Calculated properties

compound	symmetry	case	functional	effective mass of electrons [m_e]
ordered ZnS0.5Se0.5	P3m1	biaxially strained by +2.25% in the (0001) plane, cell otherwise fixed	r²SCAN	0.16
ordered GeS0.5Se0.5	Pmn21	-	LDA	0.20
half-Heusler titanium cobalt antimonide	F-43m	pressurized to 6 GPa	GGA-PBEsol	1.99
Ca2 H6 Zn1	I4/mmm	-	GGA-PBEsol	0.45
Ge1 Mg1 O2	Pm	-	GGA-PBE	0.71
Ba1 Bi2 Te4	-	isolated sheet	GGA-PBE	0.12
ordered Li0.8Na0.2F	I4/mmm	shear strain of +1.12% between the [001] and [100] directions	PBE+D4	0.85
In2 N3 Y1	P-3m1	-	GGA-PBEsol	0.13